First-principles data

1. hexagonal C3 In3 Sc1 in P-6m2: r2SCAN meta-GGA V/N 17.9 Å³ per atom
2. rhombohedral Al1 Ga1 Sb2 in R3m: DFT (PBE) Voigt–Reuss–Hill shear modulus 28.98 GPa, E_VRH 72.06 GPa, single-crystal elastic constant C11 90.14 GPa, single-crystal elastic constant C12 27.69 GPa, single-crystal elastic constant C13 22.48 GPa